| Compound | Space group | System | Functional | Plasma frequency ω_p of the free electrons [eV] |
|---|---|---|---|---|
| L10 TaIr | - | wavelength: 1000, thickness: 10 | PBEsol, from the optical spectrum | 7.69 |
| ordered K0.5Na0.5Au2 | F-43m | wavelength: 633, thickness: 10 | r2SCAN, from the optical spectrum | 5.18 |
| Ca4YN3 | R-3m | - | r2SCAN, from the optical spectrum | 2.57 |
| Ac4AsS3 | I4/mmm | - | r2SCAN, from the optical spectrum | 5.03 |
| CaGeSi | P-6m2 | - | r2SCAN, from the optical spectrum | 6.10 |
| LiHf4Te8 | C2/m | - | r2SCAN+rVV10, from the optical spectrum | 2.55 |
| NiPtAl2Si2 | P-4m2 | - | r2SCAN, from the optical spectrum | 6.18 |
| Li3Al2Ge3 | P6_3/mcm | - | r2SCAN, from the optical spectrum | 4.98 |
| Cu9Al3Ge | P-43m | - | r2SCAN, from the optical spectrum | 3.65 |
| Li19Cu2Zn3Si8 | P-6m2 | - | r2SCAN, from the optical spectrum | 3.09 |
| PtAuTe4 | P-3m1 | - | r2SCAN+rVV10, from the optical spectrum | 4.29 |
| Th6IrS4 | Cmcm | - | r2SCAN, from the optical spectrum | 2.78 |